Computed values

diamond cubic Si (Fd-3m), Zn on Si's site, charge 0, spin 1, about C3v symmetry, nucleus: Si with 4 Si at 2.34 to 2.36 Å, 3.81 Å from the atom with the most spin, mean of 3 alike / HSE06 hybrid DFT (remark: the ground state is unsure; sensitive to the k-mesh; the isotropic part lacks core polarization) / principal ²⁹Si hyperfine value (smallest in size): -0.72 MHz / principal ²⁹Si hyperfine value (middle in size): -0.87 MHz / principal ²⁹Si hyperfine value (largest in size): -4.51 MHz
β-silicon nitride, defect pair of a C atom occupying a Si lattice site and a P atom occupying a Si lattice site, charge 0, spin 1/2, about C1 symmetry, nucleus: Si with 4 N at 1.73 to 1.77 Å, 3.0 Å from the atom with the most spin / HSE06 hybrid DFT (remark: the isotropic part lacks core polarization) / principal ²⁹Si hyperfine value (smallest in size): -68.9 MHz / principal ²⁹Si hyperfine value (middle in size): -69.1 MHz / principal ²⁹Si hyperfine value (largest in size): -81.0 MHz
α-quartz silica, defect pair of a Sn atom occupying a Si lattice site and an O vacancy, charge -1, spin 1/2, about C1 symmetry, nucleus: Si with 3 O at 1.63 to 1.64 Å, 2.7 Å from the atom with the most spin / HSE06 hybrid DFT (remark: the isotropic part lacks core polarization) / principal ²⁹Si hyperfine value (smallest in size): -783 MHz / principal ²⁹Si hyperfine value (middle in size): -786 MHz / principal ²⁹Si hyperfine value (largest in size): -877 MHz
4H-SiC (P63mc), Cl on C's site next to a vacancy of Si, 4H polytype, charge +1, spin 1, on the hexagonal site of Si and the quasi-cubic site of C, about Cs symmetry, nucleus: Si with 4 C at 1.82 to 1.91 Å, 4.52 Å from the atom with the most spin / HSE06 hybrid DFT (remark: the isotropic part lacks core polarization) / principal ²⁹Si hyperfine value (smallest in size): 8.65 MHz / principal ²⁹Si hyperfine value (middle in size): 10.7 MHz / principal ²⁹Si hyperfine value (largest in size): 11.4 MHz